We ran DFT (LDA) on sphalerite-structure Al0.83Sc0.17N:Y (2.08 at.% of cations) (zero stress, one Al39Sc8YN48 special quasirandom structure (SQS)) (remark: not checked against measurements) and found that its energy relative to the wurtzite phase is 73.6 meV per formula unit.
When aqueous [NiCl3(H2O)3] (octahedral, doublet) is calculated with ωB97M-V/SMD//B3LYP-D4 with 12 explicit outer waters (remark: spin-contaminated), the sum of IAO charges on the outer-shell water molecules is 0.25 e.